First-principles data

NaGa(CN2)2 (space group Pnma) was studied in PBE0, where its Eg^PBE0 equals 5.52 eV.